Na6O(PO4)Cl [F-43m], (111) surface | r²SCAN+rVV10 (remark: may be polar) | surface formation energy: 0.73 J/m²
Mn<sub>3</sub>TaO<sub>8</sub> [Cmmm] | HSE06 | calculated E<sub>g</sub>^dir: 1.87 eV | ρ: 6.48 g/cm³ | formation energy with respect to competing phases: 23 meV/atom